DFT results

formula  space group  method  heat of formation [eV/atom]  expt.
Al2 Ni1 O4  P1  r2SCAN+U  -2.77  Al2 Ni1 O4 (Fd-3m): formation enthalpy -459.25 kcal/mol (298 K)